DFT results

Ce3Pr2NdN6 in C2/m, #12 | r²SCAN | net moment without the 4f moments of Pr and Nd 0.00 μB per formula unit